First-principles data

monoclinic HfO2, W_{Hf}-V_{Hf} complex, total magnetic moment 1 μB for q = -1 and 0 μB for q = -2 by DFT (r2SCAN) (remark: one charge is never the lowest (negative U); such barriers missed their lab check, and real ones can be far lower) -> classical electron trapping barrier from configuration-coordinate potential energy curves, defect charge -1 before capture 1.20 eV